At the LDA level, a neutral Ca-site vacancy in CaC6 (calcium carbide) (space group P63/mmc) (42 atoms per supercell) shows a density of states N(E) averaged over approximately EF ± 0.4 eV of 0.209 states/eV per atom.
According to r2SCAN, Ni substituting for Zn (next to 1 Al, 8 Au and 5 Zn) in Au5Zn4Al (space group P4/mmm) (1 in 16) has a density of states N(E) averaged over approximately EF ± 0.4 eV of 0.242 states/eV per atom.
At the PBEsol level, Zr on the La site (site 1 of 2) in La3Ru intermetallic (space group Pnma) (8.33% Zr-doped) shows a density of states N(E) averaged over approximately EF ± 0.4 eV of 1.139 states/eV per atom.
At the WC level, L12 Al3Ti (space group Pm-3m) shows a density of states N(E) averaged over approximately EF ± 0.4 eV of 0.567 states/eV per atom.
At the r2SCAN level, Co on the Mg site in MgZr2N3 (magnesium zirconium nitride) (space group Pnma) (substitution level 1/8) shows a density of states N(E) averaged over approximately EF ± 0.4 eV of 0.170 states/eV per atom, a spin polarization near the Fermi level of -4.93 %, a net μ_spin per cell of 2.33 Bohr magnetons and a maximum atom-resolved spin moment of 2.088 Bohr magnetons.
At the TM level, Ni6In2C (space group Fm-3m) shows a density of states N(E) averaged over approximately EF ± 0.4 eV of 0.529 states/eV per atom.
At the HISS level, neutral Mn on the Pd site in MnPdCu4 intermetallic (space group F-43m) (24 atoms per supercell) shows a density of states N(E) averaged over approximately EF ± 0.4 eV of 0.271 states/eV per atom, a spin polarization near the Fermi level of -11.68 %, a net μ_spin per cell of 23.36 Bohr magnetons and a maximum atom-resolved spin moment of 4.588 Bohr magnetons.
According to r2SCAN, Ca2Rh3Pt intermetallic (space group R-3m) has a density of states N(E) averaged over approximately EF ± 0.4 eV of 0.764 states/eV per atom.